Simulation summary

PBEsol ΔSCF on r²SCAN+rVV10 geometries gives a surface Si atom (bonded to 4 Ni and Si, and to C of the adsorbate; 0.1 Å above the adsorbate-free surface's top heavy atom) beside reacted CF3 (split into CF2 (on Si) and F (on Si)) on bare, unpassivated NiSi(010) (space group No. 62, Pnma setting, b shortest) (coverage 0.89 per nm²) (remark: its lab check passed, but had no case like this; the thin slab distorts; the surface is metastable, as it has a lower form; other products may be lower) a Si 2p3/2 core-electron binding energy (CEBE) from E<sub>F</sub> on a scale anchored to one measured line of 99.37 eV and a Si 2p3/2 binding energy shift relative to the substrate peak of -0.40 eV. rev-vdW-DF2 gives the reaction cyclo[CH(SiH3)CHCHCHCH]* → cyclo[CH(SiH2)CHCHCHCH]* + H* on Ni-terminated δ-Ni2Si(100) (axes b < a < c) (remark: not checked against measurements) a surface reaction energy ΔE, each adsorbate in its own cell of -0.18 eV.